{"formula": "HfNiGe2", "sg": "Pmn21", "case": "biaxially strained by +3% in the (100) plane", "xc": "DFT-r2SCAN", "volume [Å³/atom]": 16.6}
{"formula": "MgCd2ZnSe4", "sg": "P-42m", "xc": "DFT-r2SCAN", "lowest optical phonon at the zone centre (negative if imaginary) [cm⁻¹]": 42.69}
{"formula": "Mo2Co4PtGeSi4", "sg": "I4mm", "xc": "DFT-PBEsol", "density of states within about 0.4 eV of the Fermi level [states/eV per atom]": 0.840, "spin polarisation near the Fermi level [%]": -3.15, "largest spin moment on one atom [μB]": 0.556}
{"formula": "Pt4GeS4Se", "sg": "R3m", "xc": "PET-OMat-S (machine-learned potential)", "volume [Å³/atom]": 17.1}
{"formula": "La2C2As4ClF", "sg": "Pm", "xc": "N12", "remark": "doubtful: the gap is so narrow that the bands may be inverted", "mean electron mass [m_e]": 0.72}
{"formula": "PbCdSe2", "sg": "P63mc", "case": "uniaxial [11-20] strain of -1.5%", "xc": "DFT-r2SCAN", "lattice constant a [Å]": 4.258, "lattice constant c [Å]": 15.67, "density [g/cm³]": 6.522, "mean distance to the nearest neighbour [Å]": 2.719, "shortest distance from Cd to its first shell of neighbours [Å]": 2.665, "longest distance from Cd to its first shell of neighbours [Å]": 2.671}
{"formula": "Nd2FeNiO6", "sg": "P4/mmm", "xc": "PET-OMat-S (machine-learned potential)", "remark": "without LO-TO splitting", "top optical phonon [cm-1]": 665}
{"formula": "SrNbF6", "sg": "Fm-3m", "xc": "DFT-r2SCAN", "reflectance at 589 nm [%]": 2.750, "refractive index at 589 nm": 1.398, "extinction coefficient at 589 nm": 0.002, "extinction coefficient at 193 nm": 0.005}